Calculated properties

According to rev-vdW-DF2//r²SCAN+rVV10, the reaction H2S → SH* + H* (dissociative adsorption) on bare InAs(110) (1.57 nm² cell) (remark: r2SCAN+rVV10 missed its lab check on barriers) has an activation barrier relative to the adsorbed state of 0.77 eV, a TS energy vs. separated reactants of 0.08 eV and a backward barrier from an intermediate of 0.15 eV.

At the RPBE level, magnesium substituted for silicon at the (114)[1-10] symmetrical tilt grain boundary in C11b-structured WSi$_2$ (one impurity atom per 0.82 nm²) (remark: not checked against measurements) shows an energy change on moving the solute from a substitutional site in bulk WSi$_2$ to the most stable segregation site of -0.29 eV.

At the HSE06 ΔSCF on r²SCAN+rVV10 geometries level, a surface Ga atom (bonded to 4 O, and to O of the adsorbate; 2.2 Å below the adsorbate-free surface's top heavy atom) beside the adsorbed product of the step O-InCl2* + H2O → O-InCl(OH)* + HCl (earlier: InCl3 monomer binds at O-H and loses Cl as HCl) on amorphous InGaZnO4 with 6.9 OH per nm² (coverage 0.86 per nm²) (remark: its lab check passed, but had no case like this; one small patch, and a learned potential made the glass; the surface is metastable, as it has a lower form; the product may have lower forms) shows a Ga 2p3/2 core-level shift with respect to the substrate line of 0.03 eV.

At the LAK on r²SCAN geometries level, a Zn atom (bonded to 4 O; 3.19 Å from the defect) at an O vacancy (charge +2; the missing O was bonded to 1 Ga and 3 Zn; nearest metals Zn at 2.3 Å, Zn at 2.5 Å, Zn at 2.6 Å, Ga at 2.8 Å and Zn at 3.2 Å) in amorphous In-Ga-Zn oxide (In:Ga:Zn = 1:3:6) (remark: such values missed their lab check; a learned potential made the glass; includes a lasting rearrangement of the glass) shows a C_Q(⁶⁷Zn) of 21.1 MHz.

At the PBEsol level, the band of the antisymmetric Si-O stretch of O bonded to Ru and two Si (one mode per cell) at the reacting site after the step O-Ru(C5H5)* + H2O → O-Ru(OH)* + CpH (earlier: RuCp2 binds at O-H and loses Cp as CpH) on α-cristobalite SiO2(101) with 4.9 single silanols per nm² (1.6 nm² cell) (remark: the product may have lower forms) shows a mean bond length ⟨r⟩ of the stretching bonds of 1.664 angstrom.

According to ωB97M-V/SMD//B3LYP-D4, the first intermediate in the aqueous cleavage of the Si-O bond of Si(OH)2-O in the ring Si(OH)2O(SiH2O)4 (a cluster model of SiO2) by H3PO4 with H3O⁺ (3 further explicit waters, etchant at 1 mol/L, its parts already together, associative path; at this point: adduct) has a Wiberg bond index of the Si–O bond to the leaving group of 0.53, a central Si atomic charge (IAO) of 1.86 e and a leaving O atom charge (IAO) of -0.99 e.

At the DD-PBE0 on HSE06 geometries level, Au on Si's site next to Se on Si's site in diamond cubic Si (Fd-3m) (charge +2, spin 1/2, about Cs symmetry, nucleus: Si with 3 Si at 2.32 to 2.38 Å and 1 Au at 2.43 Å, 4.04 Å from the atom with the most spin, mean of 2 alike) (remark: the isotropic part lacks core polarization) shows a ²⁹Si a$_{iso}$ of -15.4 MHz and a ²⁹Si dipolar hyperfine coupling T (A∥ = a$_{iso}$ + 2T) of -8.38 MHz.

According to r²SCAN+rVV10, a surface O atom (bonded to H and 3 Zn; level with the adsorbate-free surface's top heavy atom) beside reacted H2S (split into SH (on Zn) and H (on O)) on clean wurtzite ZnO(10-10) (coverage 0.75 × 10¹⁴ cm⁻²) (remark: other products may be lower) has a bond length d(O-H) of 0.96 angstrom, an O-Zn bond length (min) of 2.02 angstrom and a max. O-Zn bond distance of 2.09 angstrom.

At the PBEsol level, GaN in the NaCl (B1) structure containing 25% calcium and 25% tin on the metal sites (fully relaxed, single Ga$_{24}$Ca$_{12}$Sn$_{12}$N$_{48}$ SQS) (remark: not checked against measurements) shows a unit-cell dimension a of 4.537 angstrom.

According to HSE06, N on Si's site near the interface of SiO2 on Si(001) (model 2) (d$_{int}$ = 0.8 Å (in a-SiO$_2$, from interface #1)) (remark: one site in one model; includes a wider rearrangement of the stack; its rebonding leaves an atom further out short of a bond; its depth differs with its charge; this method missed its lab check) has a thermodynamic transition level ε(+1/-1) relative to the Si valence band maximum of 0.92 eV.

According to r²SCAN on HSE06 geometries, S on N's site next to Zr on Al's site in wurtzite AlN (P63mc) (charge -1, spin 1/2, about C1 symmetry, nucleus: Al with 4 N at 1.82 to 1.91 Å, 3.12 Å from the atom with the most spin) (remark: the ground state is unsure; the isotropic part lacks core polarization) has an a$_{iso}$(²⁷Al) of 10.1 MHz and an axial part b of the aluminum-27 hyperfine interaction (A∥ = A$_{iso}$ + 2b) of 1.07 MHz.

According to DD-PBE0 on HSE06 geometries, a vanadium-for-Ti substitution in anatase TiO$_2$ (I4$_1$/amd) (charge -1, spin 1, about C2v symmetry, nucleus: Ti with 6 O at 1.93 to 2.01 Å, 3.0 Å from the atom with the most spin, mean of 2 alike) has an atomic spin population (Voronoi partitioning) of 0.009 electrons.

At the ωB97M-V//ωB97X-D3(BJ) level, gaseous ScCp2Br (name: bromobis(cyclopentadienyl)scandium) shows a Sc(3d) character of the attached electron's orbital at the anion's equilibrium geometry of 64 %, a C(2p) character of the attached electron's orbital at the anion's equilibrium geometry of 11 %, a Sc(4s) character of the attached electron's orbital at the anion's equilibrium geometry of 11 %, a share of the attached electron's orbital in the relaxed anion not accounted for by the isolated atoms' occupied shells of 14 % and a r$_{rms}$ (added-electron orbital, anion at its optimized geometry) of 1.7 angstrom.

At the RPBE on r²SCAN geometries level, vacancy-assisted Rh migration in cubic TiC (Fm-3m) (replacing carbon, with a carbon-site vacancy as its partner) (remark: the same calculation in r2SCAN missed its lab check) shows an activation energy of diffusion at a fixed vacancy concentration of 1.88 eV.

According to r²SCAN, an In atom (bonded to 6 O; 3.44 Å from the defect) at an O vacancy with one H 6.8 Å away (charge +1; as H on metal; the missing O was bonded to 2 In, 1 Ga and 1 Zn; the metals nearest to the vacant site are Zn at 1.9 Å, In at 1.9 Å, Ga at 2.3 Å, In at 2.5 Å and In at 3.4 Å) in a-In–Ga–Zn–O with cation ratio In:Ga:Zn = 3:2:1 (remark: such values missed their lab check, which had only other elements; a learned potential made the glass; includes a lasting rearrangement of the glass) has an indium-115 quadrupolar coupling C_Q of 188 MHz and an asymmetry parameter η of the electric field gradient tensor of 0.50.

At the r²SCAN with semicore states level, a Zn atom (bonded to 4 O at 1.92 to 2.02 Å) in amorphous Ga-Zn oxide (Ga:Zn = 1:2) (defect-free, quenched sample 6) (remark: such values missed their lab check; a learned potential made the glass) shows a C_Q(⁶⁷Zn) of 17.5 MHz.

At the rev-vdW-DF2 with HSE06 band edges level, Li$_\text{Al}$ in cubic ordered In$_{0.75}$Al$_{0.25}$As (P-43m) (chemically ordered alloy, elemental reservoirs (Δμ$_i$ = 0 for all species)) (remark: not checked against measurements) shows a formation energy for E$_F$ in the middle of the band gap of 1.36 eV and a most stable charge state with the Fermi level at midgap of -2 e.

At the rev-vdW-DF2 level, H$_2$O* → OH* + H* on Ru(0001) already carrying 6.9 × 10¹⁴ CH$_3$/cm² (surface cell area 1.02 nm²) shows a d$_{TS}$(O-H), breaking bond of 1.42 angstrom, a transition-state imaginary-mode wavenumber with immobile slab atoms, sign dropped of 1141 cm^-1, a net Bader charge of the adsorbate at the transition state of -0.39 e and a ZPE correction to the forward barrier of -0.20 eV.

According to r²SCAN on r²SCAN+rVV10 geometries, an O atom (in C2H6InO3; bonded to C and O) of the adsorbed product of the step O-InMe2* + O3 → O-InMe(CH2-OOOH)* (earlier: InMe3 binds at O-H and loses Me as CH4) on hydroxylated (111) surface of bixbyite-type In$_2$O$_3$ with a bridging OH coverage of 3.4 nm⁻² (coverage 0.56 × 10¹⁴ cm⁻²) (remark: the product may have lower forms; less sure, as electrons probably drifted into a level that the hole pulls down) has an O Bader charge (core-hole state, incl. hole charge) of -0.34 e and a change in adsorbate Bader electron population from the ground state to the core-hole state (overestimates electron transfer) of 0.32.

At the r²SCAN+rVV10 level, yttrium and molybdenum co-doped tetragonal-phase Hf$_{0.5}$Zr$_{0.5}$O$_2$ (P42/nmc), at 12.5% and 6.25% of cation sites, respectively (fully relaxed, single Hf$_{13}$Zr$_{13}$Y$_4$Mo$_2$O$_{64}$ SQS) (remark: the tetragonal cell is distorted, and is tetragonal only on average) shows a volume per cation of 33.96 Å³.

According to RPBE, cubic RuSi (Pm-3m) (biaxial tension, ε$_{xx}$ = ε$_{yy}$, σ$_{zz}$ = 0, z ⊥ (100)) (remark: past the first instability in r2SCAN) has an average in-plane true stress at 8% biaxial strain of 30.4 GPa, an average in-plane true stress at 10% biaxial strain of 34.3 GPa, an average in-plane true stress at 12% biaxial strain of 36.5 GPa, an average in-plane true stress at 14% biaxial strain of 36.9 GPa and an average in-plane true stress at 16% biaxial strain of 35.7 GPa.

According to r²SCAN+rVV10, the reaction Si-O + H2S → Si-SH + H-O of one molecule with one Si-O bond in fluorinated silicate glass (SiOF) containing 7 at.% F (Si$_{36}$F$_8$O$_{68}$ cell) (pre-reaction complex at one 1.63 Å bond chosen for a low-energy transition state, attacked Si bonded to 4 O, leaving O bonded to 2 Si, Si–O–Si angle 132°) (remark: the glass is a bond-switching model) has a net charge on the attacked Si by Bader partitioning of 3.27 e, a Bader charge q(O) of the leaving atom of -1.62 e, a Bader charge on the S atom of the molecule of 0.02 e and a Bader charge on the transferred H atom of 0.01 e.

According to HSE06, the N$_\text{O}$-Ti$_\text{Mg}$ associate in rock salt MgO (charge 0, spin 1/2, about C4v symmetry, nucleus: N with 1 Ti at 1.89 Å and 5 Mg at 2.12 to 2.16 Å, part of the defect, 1.89 Å from the atom with the most spin) has an isotropic ¹⁴N hfcc of -3.48 MHz, a nitrogen-14 anisotropic hyperfine parameter (A∥ − a)/2 of 0.61 MHz, a C$_Q$(¹⁴N) of -0.92 MHz, a η$_Q$ of 0.00, an atomic spin population (Voronoi partitioning) of -0.029 electrons and a s-orbital spin population in the atom's PAW sphere of -0.002 electrons.

According to binary-encounter-Bethe (BEB) theory on G0W0 levels//ωB97X-D3(BJ), gaseous ScCp2H (name: bis(cyclopentadienyl)hydridoscandium) (remark: not checked against measurements) has a Maxwellian EII rate coefficient at kT_e = 2 eV of 1.4e-15 m³/s, a Maxwellian EII rate coefficient at kT_e = 3 eV of 8.9e-15 m³/s, a Maxwellian EII rate coefficient at kT_e = 5 eV of 4.8e-14 m³/s and a Maxwellian EII rate coefficient at kT_e = 10 eV of 2.2e-13 m³/s.

According to B3LYP-D4/C-PCM, the SiF$_3$-Ge(SiH$_3$)$_3$ cluster model of SiGe at the second transition state of silicon–germanium bond scission by HF$_2$⁻ in aqueous medium (3 further explicit waters, etchant at 1 mol/L, associative path; at this point: Si-F forms and H transfer) has a r(Si–Ge_leaving) of 2.423 angstrom, a modulus of the imaginary frequency ω$_i$ of 98 cm^-1, an internuclear distance of the nascent Si–F bond of 2.435 angstrom and an angle between the forming bond and the leaving-group bond of 83 degrees.

According to HSE06 + transition-state theory with a kT/h prefactor, a regular gallium–oxygen bond near the interface of amorphous SiO$_2$ on β-Ga$_2$O$_3$(-201) (0.0 Å into the β-Ga2O3 from interface 1, total charge 0, reaction: Ga-O + H2O → Ga-OH + H-O) (remark: one path at one site in one model; the bonds that change differ from those named; not checked against measurements) has a log10(k$_f$/s⁻¹) with zero-point energy correction at 125 °C of 8.8, a log10(k$_f$/s⁻¹) with zero-point energy correction at 400 °C of 10.7, a base-10 logarithm of the reverse rate constant (s⁻¹) including zero-point energy at 125 °C of 2.7 and a base-10 logarithm of the reverse rate constant (s⁻¹) including zero-point energy at 400 °C of 7.1.

According to r²SCAN+rVV10//rev-vdW-DF2, CH3CH2OH adsorbed on Mo(110) precovered with 1.1 PhMe per nm² (1.75 nm² cell) (remark: the same calculation in rev-vdW-DF2 missed its lab check on clean surfaces; the clean surface's cell may differ in width) has a shift in adsorption energy vs. the clean surface (positive if weaker) of 0.13 eV.

According to r²SCAN+rVV10, polar orthorhombic Hf$_{0.5}$Zr$_{0.5}$O$_2$ (space group Pca2₁) (ε = +1% (biaxial), (101) film, Hf$_{16}$Zr$_{16}$O$_{64}$ SQS supercell, uniform P reversal along the tetragonal-mediated path) (remark: not checked against measurements) has a polarisation switching barrier of 56.0 meV per formula unit, a P$_s$ along c (ΔP/2) of 51.3 μC cm⁻² and a spontaneous polarisation normal to the film surface, P$_s$,⊥ of 36.6 μC cm⁻².

According to CCSD(T)//ωB97X-D3(BJ), the gas-phase dissociative electron attachment e⁻ + ReO2F3 → ReOF3 + O⁻ (remark: not checked against measurements; some of this molecule's thresholds have a large triples correction) has a thermochemical threshold at 0 K of 4.40 eV.

According to HSE06+D3(BJ), an O vacancy with added 2 F near the interface of amorphous SiO2 on monolayer MoS2 (1.8 Å into the amorphous SiO2 from interface 1) (remark: one site in one model; includes a wider rearrangement of the stack; not checked against measurements) has a binding energy (positive if bound) relative to 2 separate atoms of interstitial F 6.9 Å into the amorphous SiO2 (Fermi level at the VBM of monolayer MoS2) of 7.99 eV.

According to RPBE//r²SCAN+rVV10, the removal of one surface atom as H2O(g) on restructured surface of fluorine-containing amorphous Al$_2$O$_3$ following uptake of 7.2 HF per nm² (1.11 nm² surface cell) (remark: not checked against measurements; a rebuilt layer, which a real surface needn't reach; an upper bound; one patch of a glass that a learned potential made) has a lowest-energy removal cost among the sites examined, any ligands taken off the surface of 0.63 eV.

At the optB88-vdW//rev-vdW-DF2 level, the reaction AlHBr2* → AlHBr* + Br* on Al-terminated D023-ZrAl3(110) (remark: this method puts whole depositions too far uphill) shows an energy of reaction with all species adsorbed separately of 0.13 eV.